Computed values

r2SCAN+rVV10 predicts that Al2TeS2 (space group I41md) (at 300 K) has a cubic force at classical thermal amplitudes (% of harmonic) of 17, a 4ph percentage of the scattering rate of heat-carrying modes of 7 and a wave-like tunneling share of κ_L in percent of 2.